First-principles data

PET-MAD-S 1.6 (machine-learned potential) predicts that Si3GeC4 in Cm (Cm order with 33% unlike pairs) has an energy relative to the Cm order with 42% unlike pairs of 1.008 meV/atom.